Calculated properties

HSE06 predicts that Cu2ScAlSe4 [I-42m] (+1% biaxial strain in the (001) plane) has a calculated minimum direct energy gap of 2.423 eV, an energy relative to the unstrained structure of 1.010 meV atom⁻¹ and a mean in-plane stress (negative in compression) of 0.692 GPa.

r²SCAN gives CuIr2Y2 [Immm] (-3% uniaxial strain along [010]) an a-axis length of 4.262 Å, a b-axis length of 5.505 Å, a c-axis length of 8.255 Å, a density of 10.73 g cm⁻³, an average distance from each atom to its closest neighbor of 2.679 Å and a shortest Y nearest-neighbour distance of 2.853 Å.

r²SCAN predicts that In3Sc4N7 [R3m] has an a-axis length of 3.240 Å, a c-axis length of 55.00 Å, a density of 6.199 g cm⁻³ and an average distance from each atom to its closest neighbor of 2.272 Å.

LDA gives InPd [R-3m] a density of states N(E) averaged over approximately EF ± 0.4 eV of 0.338 states/eV per atom.

HSE06 predicts that Ca2SnI6 [C2/m] has a calculated minimum direct energy gap of 3.227 eV.

r²SCAN predicts that HfZn3Ga3 [R-3m] has a ρph(300 K) in the ab plane of 18.98 μΩ·cm, a phonon resistivity ρph parallel to c at T = 300 K of 27.29 μΩ·cm, a λ of 0.416 and an average distance an electron travels between collisions at 300 K of 9.262 nm.

B3LYP+SOC predicts that MgCd2HgS4 [I-42m] (-1% biaxial strain in the (001) plane) has a calculated minimum direct energy gap of 2.449 eV.

HSE06 gives CuPd2Sn [Fm-3m] a calculated Eg of 0.00 eV.

TASK gives CaMg2S3 [P-3m1] a hole effective mass mh* harmonically averaged over directions of 0.611 m₀.

mBEEF gives Cu2Ca2PAs [P-6m2] a cell volume per atom of 19.5 Å3/atom.

optPBE-vdW predicts that ScCuAl2 [C2/m] has a density of states N(E) averaged over approximately EF ± 0.4 eV of 0.540 states/eV per atom.

r²SCAN predicts that V4C2SSe [P-6m2] has a ρph(300 K) in the ab plane of 47.58 μΩ·cm, a phonon resistivity ρph parallel to c at T = 300 K of 70.72 μΩ·cm, a λ of 0.562 and an average distance an electron travels between collisions at 300 K of 2.842 nm.

r2SCAN0 gives MgZn3Se2Te2 [P3m1] (at 2 GPa) a calculated Eg of 2.76 eV.

SG4 predicts that GaCu2CaGe [I4mm] has a cell volume per atom of 17.2 Å3/atom.

PET-OMAD-S (machine-learned potential) predicts that Sr2PtAgN [P4/mmm] has a cell volume per atom of 21.9 Å3/atom.

DD-RSH-CAM predicts that Fr2Cs6Te3Se [Fmm2] has a calculated minimum direct energy gap of 3.490 eV.